DFT results

Formula  Space group  Case  Method  Surface energy [J/m²]
LaYAu$_4$ (101)  P4/mmm  t$_{film}$ = 10.4 Å  MACE-MPA-0 (machine-learned potential)  0.90
Ti2N2S  Cmc21  (010) surface, 8.9 Å film  PBEsol  1.25
AgCu$_2$GaS$_4$ (010)  Pmn2$_1$  t$_{film}$ = 12.7 Å  PBEsol  0.53
BaAgGa$_3$ (100)  I4mm  t$_{film}$ = 4.5 Å  PBEsol  0.85